Calculations on the (110) surface of FeAl in Pm-3m (8.3 Å film) with DFT (PBEsol) yield a magnetic moment of 0.68 μB per atom.

Calculations on Li6MnCl8 in Fm-3m, no. 225 with DFT (LDA) yield a magnetic moment of 0.33 μB per atom.

With DFT (LDA), we obtain for a freestanding sheet of VTeSe in P3m1, no. 156 (2-layer slab) a magnetic moment of 0.16 μB per atom.

Calculations on Mn3Ti2NbP6 in P-31m, no. 162 with revTPSS yield a magnetic moment of 0.65 μB per atom.

With DFT (PBEsol), we obtain for the (010) surface of CoFe in Cmmm (11.9 Å film) a magnetic moment of 2.19 μB per atom.

With DFT (LDA), we obtain for B31 MnP a magnetic moment of 0.65 μB per atom. In experiments on it, the saturation moment per atom is 0.65 μB (saturation moment per Mn atom).

With DFT (PBE), we obtain for a (001) film of Fe2NiO3 (about 13 Å thick, with Co for the outermost Fe) a magnetic moment of 1.46 μB per atom.

With DFT (LDA), we obtain for a (10-10) film of Fe2Ni (about 10 Å thick ({211} on the underlying cubic axes), with Mn for the outermost Fe) a magnetic moment of 2.17 μB per atom.

With DFT (PBEsol), we obtain for the (111) surface plane of Fe in Fm-3m, no. 225 (5.9 Å thin film) (remark: doubtful) a magnetic moment of 0.72 μB per atom.

With DFT (PBEsol), we obtain for a sheet of H4MgMnO4 (remark: not the ground state) a magnetic moment of 0.50 μB per atom.

Calculations on the (100) surface of IrSnO4 in Cmmm (10.0 Å film) with DFT (PBE) (remark: doubtful) yield a magnetic moment of 0.02 μB per atom.

With optB88-vdW, we obtain for the (100) surface plane of VNbO4 in Imm2, no. 44 (4.0 Å thin film) a magnetic moment of 0.33 μB per atom.

With DFT (PBE), we obtain for the (110) surface of inverse Heusler Mn2RuSi in F-43m (4.1 Å film) a magnetic moment of 2.07 μB per atom.

With DFT (r2SCAN), we obtain for the (110) surface of MnFePdNi in P4mm (5.7 Å film) a magnetic moment of 2.08 μB per atom.

With revPBE, we obtain for the (110) surface plane of fct CoPt (9.4 Å thin film) a magnetic moment of 1.17 μB per atom.

Calculations on Dy2TaNbO8 in P2 with DFT (PBEsol) yield a magnetic moment of 0.83 μB per atom.

With DFT (PBE), we obtain for the (001) surface plane of MnFeO2 in I41/amd, no. 141 (8.9 Å thin film) a magnetic moment of 2.14 μB per atom.

Calculations on the (10-10) surface plane of L11 NiCu (5.0 Å thin film) with DFT (PBEsol) (remark: doubtful) yield a magnetic moment of 0.11 μB per atom.

Calculations on a freestanding sheet of CoCrS2Br2 in Pmm2, no. 25 (2-layer slab) with DFT (LDA) yield a magnetic moment of 0.49 μB per atom.

Calculations on a freestanding sheet of VSnS4 in P2/m, no. 10 (2-layer slab) with PBE+D3(BJ) yield a magnetic moment of 0.13 μB per atom.

With DFT (r2SCAN), we obtain for the (001) surface of LiCu2F5 in Cmcm (9.7 Å film) a magnetic moment of 0.25 μB per atom.

Calculations on the (110) surface of CrMnTe2 in P4/mmm (8.6 Å film) with DFT (LDA) yield a magnetic moment of 2.16 μB per atom.

Calculations on FeCoP in Pnma, no. 62 with DFT (PBE) yield a magnetic moment of 0.64 μB per atom.

Calculations on the (0001) surface plane of dhcp Co in P63/mmc, no. 194 (4.0 Å thin film) with DFT (PBEsol) yield a magnetic moment of 1.65 μB per atom.